Calculated properties

compound & space group & system & functional & average volume per atom [A^3/atom] \\
\hline
Mg3TiRh4 & P4/mmm, No. 123 & +3.6% uniaxial strain parallel to [001] & PBEsol & 14.6 \\